We ran harmonic transition-state theory on RPBE//rev-vdW-DF2 on the reaction CH3OH* → CH2OH* + H* on Ir(111) precovered with 2.9 PF3 per nm² (1.03 nm² cell) and found that its log10 of the forward rate constant in s⁻¹ at 200 °C is 5.7, its log10 of the forward rate constant in s⁻¹ at 300 °C is 7.0, its log10 of the forward rate constant in s⁻¹ at 400 °C is 7.9 and its log₁₀(k_−1/s⁻¹), reverse step, per site with θ = 1 for each reacting adsorbate, T = 300 °C is 6.9.
When the reaction Rh(acac)(cod)* → Rh(CH3C(O)CHC(CH2)O)(cod)* + H* on Rh(211) precovered with 7.9 O per nm² (1.78 nm² cell, acac: acetylacetonate, cod: 1,5-cyclooctadiene) is calculated with harmonic transition-state theory on r²SCAN+rVV10//rev-vdW-DF2 (remark: the same calculation in rev-vdW-DF2 missed its lab check on clean surfaces' barriers; the surface itself rearranges; the slab's lower magnetic state isn't used; may be too fast, as any rise to the separated fragments isn't counted), the log10 of the forward rate constant in s⁻¹ at 200 °C is -1.4, the log10 of the forward rate constant in s⁻¹ at 300 °C is 1.1 and the log10 of the forward rate constant in s⁻¹ at 400 °C is 2.9.
We ran harmonic transition-state theory on optB88-vdW//rev-vdW-DF2 on the reaction (CH3)2NNH2* → CH3N(CH2)NH2* + H* on Mo(110) precovered with 5.3 Br per nm² (1.12 nm² cell) (remark: the same calculation in rev-vdW-DF2 missed its lab check on clean surfaces' barriers; may be too fast, as any rise to the separated fragments isn't counted) and found that its log10 of the forward rate constant in s⁻¹ at 200 °C is 7.6, its log10 of the forward rate constant in s⁻¹ at 300 °C is 8.5 and its log10 of the forward rate constant in s⁻¹ at 400 °C is 9.1.
We ran harmonic transition-state theory on RPBE//rev-vdW-DF2 on the reaction Ru(PhEt)(chd)* → Ru(cyclo[C(CH2CH2)CHCHCHCHCH])(chd)* + H* on Ru(10-15) precovered with 11.8 H per nm² (1.69 nm² cell, PhEt: ethylbenzene, chd: 1,3-cyclohexadiene) (remark: an adsorbate's ring lies on the surface, and has nearly left its metal; may be too fast, as any rise to the separated fragments isn't counted) and found that its log10 of the forward rate constant in s⁻¹ at 200 °C is 1.9, its log10 of the forward rate constant in s⁻¹ at 300 °C is 3.7 and its log10 of the forward rate constant in s⁻¹ at 400 °C is 5.0.
We ran harmonic transition-state theory on r²SCAN+rVV10//rev-vdW-DF2 on the reaction Ni(iPr-dad)2* → Ni(CH3CH(CH3)NCHCHNC(CH3)CH3)(iPr-dad)* + H* on Al/Ni-terminated NiAl(110) precovered with 7.3 CH3 per nm² (1.64 nm² cell, iPr-dad: 1,4-diisopropyl-1,4-diazabutadiene) (remark: the same calculation in rev-vdW-DF2 missed its lab check on clean surfaces' barriers; the barrier may be too high, as the path starts above the reactants' lowest state; may be too fast, as any rise to the separated fragments isn't counted) and found that its log10 of the forward rate constant in s⁻¹ at 200 °C is 3.1, its log10 of the forward rate constant in s⁻¹ at 300 °C is 4.7, its log10 of the forward rate constant in s⁻¹ at 400 °C is 5.8 and its log10(s_r) at 300 °C, with s_r the reactive sticking coefficient without blocking by the layer is -7.4.
When the reaction Al(CH3CH(CH2)CH3)I* → AlI* + CH3CH(CH2)CH3* on Al/Cu-terminated θ-CuAl2(101) is calculated with harmonic transition-state theory on RPBE//rev-vdW-DF2, the log10 of the forward rate constant in s⁻¹ at 200 °C is 2.2, the log10 of the forward rate constant in s⁻¹ at 300 °C is 4.0, the log10 of the forward rate constant in s⁻¹ at 400 °C is 5.3 and the log₁₀(k_−1/s⁻¹), reverse step, per site with θ = 1 for each reacting adsorbate, T = 300 °C is 3.5.
We ran harmonic transition-state theory on optB88-vdW//rev-vdW-DF2 on the dissociation of adsorbed IrF6 into adsorbed IrF5 and adsorbed F on the Si-terminated (011) surface of IrSi (b < a < c setting) precovered with 7.6 Si per nm² (supercell area of 1.57 nm²) (remark: the same calculation in rev-vdW-DF2 missed its lab check on clean surfaces' barriers; the surface itself rearranges; an adsorbed state may be short-lived; it may split as it lands; may be too fast, as any rise to the separated fragments isn't counted; further bonds break past the saddle) and found that its log10 of the forward rate constant in s⁻¹ at 200 °C is 12.3, its log10 of the forward rate constant in s⁻¹ at 300 °C is 12.4 and its log10 of the forward rate constant in s⁻¹ at 400 °C is 12.5.
When Ti(CH3)Cl3* dissociation to Ti(CH3)Cl2* and Cl* on N(CH3)2-precovered (3.7 nm⁻²), Si-terminated C54-TiSi2(111) (supercell area of 1.36 nm²) is calculated with harmonic transition-state theory on optB88-vdW//rev-vdW-DF2 (remark: the same calculation in rev-vdW-DF2 missed its lab check on clean surfaces' barriers; the barrier may be far too high, as the path may not begin at the reactant's lowest pose; the saddle has no imaginary mode on a rigid slab; the surface itself rearranges; the layer rearranges into a higher form than its reference, and a lower one may exist; may be too fast, as any rise to the separated fragments isn't counted), the log10 of the forward rate constant in s⁻¹ at 200 °C is -4.1, the log10 of the forward rate constant in s⁻¹ at 300 °C is -1.6, the log10 of the forward rate constant in s⁻¹ at 400 °C is 0.2 and the log10(s_r) at 300 °C, with s_r the reactive sticking coefficient without blocking by the layer is -11.5.
When the reaction cyclo[C(CH3)N(CH3)SiN(CH3)]* → SiN(C(CH3)(NCH3))(CH3)* on Ni/Si-terminated NiSi(010) (axes b < a < c) is calculated with harmonic transition-state theory on optB88-vdW//rev-vdW-DF2 (remark: the same calculation in rev-vdW-DF2 missed its lab check on barriers), the log10 of the forward rate constant in s⁻¹ at 200 °C is 11.3, the log10 of the forward rate constant in s⁻¹ at 300 °C is 11.5, the log10 of the forward rate constant in s⁻¹ at 400 °C is 11.7 and the log10 of the reverse rate constant in s⁻¹ at 300 °C is 7.2.
When the reaction CH3C* → CH3* + C* on Mo/Si-terminated tetragonal MoSi2(110) is calculated with harmonic transition-state theory on r²SCAN+rVV10//rev-vdW-DF2 (remark: the same calculation in rev-vdW-DF2 missed its lab check on barriers), the log10 of the forward rate constant in s⁻¹ at 200 °C is -6.9, the log10 of the forward rate constant in s⁻¹ at 300 °C is -3.5, the log10 of the forward rate constant in s⁻¹ at 400 °C is -1.1 and the log₁₀(k_−1/s⁻¹), reverse step, per site with θ = 1 for each reacting adsorbate, T = 300 °C is 4.0.
We ran harmonic transition-state theory on r²SCAN+rVV10//rev-vdW-DF2 on bond scission in adsorbed HfHNCl yielding HfHCl* + N* on the Hf/N termination of HfN(100) (remark: the same calculation in rev-vdW-DF2 missed its lab check on barriers) and found that its log10 of the forward rate constant in s⁻¹ at 200 °C is -20.6, its log10 of the forward rate constant in s⁻¹ at 300 °C is -14.8, its log10 of the forward rate constant in s⁻¹ at 400 °C is -10.7 and its log₁₀(k_−1/s⁻¹), reverse step, per site with θ = 1 for each reacting adsorbate, T = 300 °C is 6.9.
We ran harmonic transition-state theory on rev-vdW-DF2 on the reaction SiH3N(CH3)2* → SiH2N(CH3)2* + H* on Si-terminated tetragonal WSi2(112) precovered with 14.5 F per nm² (1.24 nm² cell) (remark: this method missed its lab check on clean surfaces' barriers; the surface itself rearranges; the layer rearranges into a higher form than its reference, and a lower one may exist; the layer has a lower arrangement that the search missed; may include a further rebuilding of the surface; may be too fast, as any rise to the separated fragments isn't counted) and found that its log10 of the forward rate constant in s⁻¹ at 200 °C is 3.1, its log10 of the forward rate constant in s⁻¹ at 300 °C is 4.8 and its log10 of the forward rate constant in s⁻¹ at 400 °C is 6.0.
When the reaction SiI2* → SiI* + I* on Si/Ti-terminated Ti5Si3(0001) is calculated with harmonic transition-state theory on r²SCAN+rVV10//rev-vdW-DF2 (remark: the same calculation in rev-vdW-DF2 missed its lab check on barriers; run without spin, with rev-vdW-DF2's change with spin added; the program warned about an electronic state; further bonds break past the saddle), the log10 of the forward rate constant in s⁻¹ at 200 °C is 1.2, the log10 of the forward rate constant in s⁻¹ at 300 °C is 3.2, the log10 of the forward rate constant in s⁻¹ at 400 °C is 4.6, the log₁₀(k_−1/s⁻¹), reverse step, per site with θ = 1 for each reacting adsorbate, T = 300 °C is -5.8 and the log10 of the fraction of gas-phase collisions with the surface that lead to reaction at 300 °C is 0.0.
We ran harmonic transition-state theory on rev-vdW-DF2 on cyclo[C(O)CCHCH2CHCCH2CH2]* → CCHCH2CHCCH2CH2CO* on Pt(111) (remark: this method missed its lab check on barriers) and found that its log10 of the forward rate constant in s⁻¹ at 200 °C is 3.3, its log10 of the forward rate constant in s⁻¹ at 300 °C is 5.0, its log10 of the forward rate constant in s⁻¹ at 400 °C is 6.3 and its log10 of the reverse rate constant in s⁻¹ at 300 °C is -1.8.